First-principles data

Q: What does PBEsol on HSE06 geometries give for the O_i-Sn_Ga complex in indium gallium zinc oxide InGaZnO4 in P2/m (Ga and Zn ordered in rows, charge 0, spin 1/2, about C1 symmetry, nucleus: In with 7 O at 2.17 to 2.38 Å, 2.38 Å from the atom with the most spin) (remark: this charge is never the stable one)?
A: The quadrupole coupling eQVzz/h of ¹¹⁵In is 175 MHz and the net spin on the atom (in its Voronoi cell) is -0.002 electrons.

Q: What does HSE06 hybrid DFT give for v_O in c-In2O3 (charge +1, spin 1/2, about C1 symmetry, nucleus: In with 6 O at 2.12 to 2.23 Å, 6.75 Å from the atom with the most spin) (remark: probably depends on the cell's size)?
A: The quadrupole coupling eQVzz/h of ¹¹⁵In is -110 MHz, the field-gradient asymmetry η is 0.51, the net spin on the atom (in its Voronoi cell) is 0.007 electrons, the net s spin on the atom (in its PAW sphere) is 0.006 electrons and the net p spin on the atom (in its PAW sphere) is 0.001 electrons.